DFT results

Formula	Symmetry	Theory	Result
Ca3Fe2O6 (calcium iron oxide)	I4/mmm	r2SCAN+U	energy separation to the next valence band of the same spin 0.00 eV
Ra2GdNpO6 (radium gadolinium neptunium oxide)	Fm-3m	r2SCAN meta-GGA	energy separation to the next valence band of the same spin 0.61 eV
Cu2MnF8 (copper manganese fluoride)	I-42m	r2SCAN+U	energy separation to the next valence band of the same spin 0.65 eV
Ag2PdAlF6	P-1	r2SCAN meta-GGA	energy separation to the next valence band of the same spin 0.12 eV
C22H16CuN10O6	P-1	r2SCAN+rVV10	energy separation to the next valence band of the same spin 0.14 eV; magnitude of the VBM offset between spin channels 0.13 eV
Ca2Fe2O5 (calcium iron oxide)	Ima2	r2SCAN+U	energy separation to the next valence band of the same spin 0.00 eV
MgMnWO6	P42nm	r2SCAN+U	energy separation to the next valence band of the same spin 0.30 eV
Mn2V3Sb(PO4)6	P1	r2SCAN+U	energy separation to the next valence band of the same spin 0.10 eV; magnitude of the VBM offset between spin channels 0.07 eV